Computed values

Q: What does PBE0-D3(BJ) give for gaseous [BaCl2]2?
A: The shortest Ba-Cl distance, centre to ligand is 2.749 Å, the maximum Ba-Cl distance between the central atom and its ligands is 3.076 Å, the intrinsic atomic orbital charge on the central Ba is 1.82 e, the QTAIM atomic charge q(Ba) at the central atom is 1.61 e and the distance between the two central atoms is 3.913 Å.